1. surface reaction TaNBr(ads) → TaBr(ads) + N(ads) on ε-TaN(10-11) with N termination: rev-vdW-DF2 (remark: the saddle has no imaginary mode on a rigid slab) Ta-N bond length in the transition state (breaking bond) 3.34 Å, q_ads(TS), net Bader charge -0.60 e, ZPE correction to the forward barrier -0.03 eV